First-principles data

[DFT (r2SCAN)] bcc Mo symmetric tilt Σ9 (221)/[1-10] GB with Ga solute, substituting for Mo 0.8 Å from the boundary plane, one solute atom per 0.89 nm² (remark: this method missed its lab check): energy change on moving the solute from a substitutional site in bulk Mo to the segregation site = -0.64 eV